When Ru2ThSiC in Cmcm, No. 63 is calculated with DFT (r2SCAN), the flat-surface absorptance averaged over the solar spectrum is 47 %, the −Re(ε)/Im(ε) at a wavelength of 450 nm is 0.00, the R(450 nm) is 51 % and the polarization-dependent reflectance difference (450 nm) is 15 points.

When UB6 in Pm-3m, No. 221 (compare: mixture) is calculated with LDA against the same mixture, the energy above the competing phase assemblage in the local-density approximation is 150 meV per atom.

We ran r2SCAN+rVV10 on BiLaCa in I4/mmm, No. 139 and found that its volume per atom is 33.2 Å^3/atom.

We ran r2SCAN+rVV10 with independent particles and HSE06's gap, where absorption reaches 1 per μm on InKTe2 in I4/mcm, No. 140 (remark: by direct transitions alone, 0.79 eV above the indirect gap) and found that its optical absorption edge taken at α = 1 μm⁻¹ is 2.51 eV.

When SrPbLaF7 in Cm is calculated with DFT-PBEsol, the volume per atom is 14.8 Å^3/atom.

We ran DFT (r2SCAN) on PtLi2H2 in I4/mmm, No. 139 and found that its formation energy per atom is -0.55 eV per atom.

We ran hybrid DFT (HSE06) on YbHCl in P4/nmm, No. 129 and found that its calculated smallest direct gap is 2.63 eV.

We ran r2SCAN+rVV10 on Y3C4Cl2 in C2/m, No. 12 and found that its charge-current spin polarization Pj (majority spin positive) is 0.0 %, its RMS Fermi velocity vF,rms is 5.92 10⁵ m/s, its lowest Drude plasma frequency in any crystal direction is 0.37 eV, its ρλ product is 25.6 10⁻¹⁶ Ω m², its resistivity times electron mean free path along the axis where the product is smallest is 14.7 10⁻¹⁶ Ω m² and its highest Drude plasma frequency along any direction is 4.76 eV.

In experiments on HgNa (Cmcm), the formation enthalpy is -42.6 kJ/mol (298 K). When HgNa in Pm-3m, No. 221 is calculated with DFT (r2SCAN), the formation energy per atom is -0.25 eV per atom.

We ran G0W0@r2SCAN on NbCsO2F2 in Amm2, No. 38 and found that its calculated Eg,dir − Eg (G0W0, no excitonic effects) is 1.19 eV.

When CdK2I2F2 in I4/mmm, No. 139 is calculated with optB86b-vdW, the formation energy per atom is -1.90 eV per atom.

We ran r2SCAN+rVV10 on NaCl-type cuprous iodide and found that its magnetic moment per atom is 0.00 μ_B/atom.